First-principles data

compound, functional, result
(dimethylamino)trimethylgermane at 130 °C, PBE-D3, saddle energy on oxide 0.00 eV; reaction energy on oxide -0.55 eV; log10 of the selectivity for oxide 9.36; log10 of the slower surface's coated share -8.87
"BMe(CF3)Cl, 200 °C", PBE-D3, saddle energy on oxide -0.03 eV; reaction energy on oxide -0.50 eV; log10 of the selectivity for oxide -2.39